Calculated properties

Crystal	Space group	System	Functional	Remark	Ionization potential [eV]
Sr$_{2}$Sn	-	(001) film, about 10 Å thick	r²SCAN	-	2.6
RbScS2	-	(11-20) film, about 10 Å thick, with K for the outermost Rb	GGA-PBEsol	-	4.4
MnZn2N3	Cmc21	(100) surface, 14.1 Å film	r2SCAN+rVV10	not the ground state	4.6
SnGeS$_{2}$Se$_{2}$	P2$_{1}$/m, no. 11	sheet, 2 layers	EV93	-	5.5
LiYPo$_{2}$	R$\bar{3}$m, no. 166	(11$\bar{2}$0)-oriented surface, 13.1 Å film	TASK	-	4.8
ZrReS$_{4}$	-	point defect Nb$_{\mathrm{Re}}$ in a sheet, 1 in 6	r²SCAN	-	5.8
In$_{3}$Al$_{2}$N$_{2}$P$_{3}$	Imm2, no. 44	(010)-oriented surface, 5.8 Å film	r²SCAN	-	4.9
Hf$_{2}$Ti$_{2}$SnS$_{10}$	C2/m, no. 12	sheet, 1 layer	r2SCAN+D3(BJ)	-	6.6